First-principles data

trigonal GaY2N3 [P3m1] / DFT (PBEsol) / calculated smallest direct gap: 1.530 eV
tetragonal AgIn [P4/mmm], (100) in-plane biaxial strain of +1%, no out-of-plane cell relaxation / DFT (PBE) / lowest optical phonon at the zone centre (negative if imaginary): 63.84 cm⁻¹
monoclinic AlB3N4 [Pm], +5.4% [100]/[010] shear strain / GFN1-xTB (tight binding) (remark: doubtful) / hole mass (harmonic mean over directions): 1.306 m_e
trigonal ordered SnS1.5Se0.5 [P3m1], (11-20)-plane biaxial strain: +3% / PW91 / calculated smallest direct gap: 0.980 eV
Mn3Ir2Pt3 [Ibam] / DFT (PBE) / net magnetic moment: 0.47 μB per atom
AlB2-type TaB2 [P6/mmm] / optB88-vdW / density of states within about 0.2 eV of the Fermi level: 0.334 states/eV per atom / mean Fermi velocity: 8.676 10⁵ m/s / Drude plasma energy (mean over directions): 9.026 eV / Drude plasma energy (in the basal plane): 8.918 eV / Drude plasma energy (along c): 9.238 eV / resistivity times mean free path, ρλ (mean over directions): 5.795 10⁻¹⁶ Ω m²
tetragonal SrTi2SnO6 [P4/mmm] / DFT (PBEsol) / volume: 11.9 Å³ per atom
tetragonal NaMn2InTe4 [I-42m] / DFT (PBE) / hole mass (harmonic mean over directions): 1.364 m_e / largest spin moment on one atom: 4.016 μB
PtPdGeSi [Pmn21] / PET-OMAD-S (machine-learned potential) / energy relative to the Pm order: -1.888 meV/atom
LaAgV2O6 [P4/mmm], at 8 GPa / DFT (PBE) / lattice constant a: 3.796 Å / lattice constant c: 7.602 Å / density: 6.739 g/cm³ / mean distance to the nearest neighbour: 2.038 Å
tetragonal Ba2TiSnO6 [P4/mmm], (001) in-plane biaxial strain of +3%, no out-of-plane cell relaxation / DFT (PBEsol) / mean electron effective mass: 0.28 electron masses
trigonal YLuAl2O6 [P-3m1], (10-10)-plane biaxial strain: +1% / MACE-MPA-0 (machine-learned potential) / energy relative to the unstrained cell: 1.888 meV/atom / mean in-plane stress, positive in tension: 2.568 GPa
orthorhombic Co2Ti2O7 [Fdd2] / PBE+U / lattice constant a: 8.356 Å / lattice constant b: 19.89 Å / lattice constant c: 6.935 Å
tetragonal ordered Sn0.25Si0.25Ge0.5 [P-4m2], (001)-plane biaxial strain: +2% / DFT (PBE) / lattice constant a: 4.249 Å / lattice constant c: 5.832 Å / density: 4.606 g/cm³ / mean distance to the nearest neighbour: 2.540 Å / shortest distance from Ge to its first shell of neighbours: 2.501 Å / longest distance from Ge to its first shell of neighbours: 2.657 Å
rhombohedral MnGeO3 [R3c] / DFT (PBEsol) / net magnetic moment: 0.00 μB per atom
Mg6SnZnSe8 [C2/m] / DFT (PBE) / shortest distance from Se to its first shell of neighbours: 2.717 Å / longest distance from Se to its first shell of neighbours: 2.918 Å